Computed values

orthorhombic BaTe2O6 in Cmcm was studied in r2SCAN, where its magnetization M equals 0.00 μB/atom. Within r²SCAN+rVV10, tetragonal Cu2BeSnTe4 in I-4 is found to have a magnetization M of 0.00 μB/atom. Within r2SCAN, rhombohedral OsPt4 in R-3m is found to have a magnetization M of 0.00 μB/atom. rhombohedral Y2Ir9B6 in R-3m was studied in r2SCAN, where its magnetization M equals 0.00 μB/atom. trigonal Sr2(CN2)F2 in P-3m1 was studied in HSE06, where its magnetization M equals 0.00 μB/atom. HfRu6P4 in P-6m2 was studied in r2SCAN, where its magnetization M equals 0.00 μB/atom. Within PBEsol, B20 rhodium silicide in P2_13 is found to have a magnetization M of 0.00 μB/atom. trigonal Mg2CdS3 in P-3m1 was studied in r²SCAN+rVV10, where its magnetization M equals 0.00 μB/atom. Within r²SCAN+rVV10, monoclinic TlSbP2Se6 in P2_1 is found to have a magnetization M of 0.00 μB/atom. Within r²SCAN+rVV10, CuSbS in Pnma is found to have a magnetization M of 0.00 μB/atom. cubic CsY(SeO3)2 in Pa-3 was studied in r2SCAN, where its magnetization M equals 0.00 μB/atom. tetragonal Nb5N4 in I4/m was studied in r2SCAN, where its magnetization M equals 0.00 μB/atom. Within r²SCAN+D4, monoclinic silicon diselenide (SiSe2) in P2_1/c is found to have a magnetization M of 0.00 μB/atom. As2S3O12 in P21/c was studied in HSE06+D3, where its magnetization M equals 0.00 μB/atom. Within r2SCAN, orthorhombic WRh5 in Cmcm is found to have a magnetization M of 0.00 μB/atom. SrRh6B4 in P6/mmm was studied in r2SCAN, where its magnetization M equals 0.00 μB/atom. Within r²SCANh, orthorhombic SrZn2O3 in Pmn2_1 is found to have a magnetization M of 0.00 μB/atom. cubic CaYCo4 in F-43m was studied in r2SCAN, where its magnetization M equals 0.82 μB/atom. Within r2SCAN, FeSb2O6 in P42/mnm (remark: the magnetic order is undecided) is found to have a magnetization M of 0.46 μB/atom. HfGeS in P4/nmm was studied in r2SCAN, where its magnetization M equals 0.00 μB/atom. orthorhombic Sb3AsS6 in Pmn2_1 was studied in r²SCAN+rVV10, where its magnetization M equals 0.00 μB/atom. Within r2SCAN, trigonal Ti3Os2Zn in P-3m1 is found to have a magnetization M of 0.00 μB/atom. Within r²SCAN+rVV10, tetragonal Tl2HgSnTe4 in I-42m is found to have a magnetization M of 0.00 μB/atom. triclinic Ca3Ru2O9 in P-1 was studied in r2SCAN, where its magnetization M equals 0.00 μB/atom. Within r2SCAN, Li2Ta3N5 in C2/m is found to have a magnetization M of 0.00 μB/atom. Within r²SCAN+rVV10, tetragonal PdInSn2 in P4/mmm is found to have a magnetization M of 0.00 μB/atom. Within r2SCAN, tetragonal ThCo2Sn2 in P4/nmm is found to have a magnetization M of 0.00 μB/atom. Within r²SCAN+rVV10, α-BaZr(PO4)2 in C2/m is found to have a magnetization M of 0.00 μB/atom. Within r2SCAN, Fe4AlGe in C2/m is found to have a magnetization M of 1.67 μB/atom. Within r²SCANh, chalcopyrite copper gallium telluride in I-42d is found to have a magnetization M of 0.00 μB/atom. orthorhombic Pd4Ag3 in Immm was studied in r2SCAN, where its magnetization M equals 0.00 μB/atom. Within r²SCAN+rVV10, LiPdSn in P4/nmm is found to have a magnetization M of 0.00 μB/atom.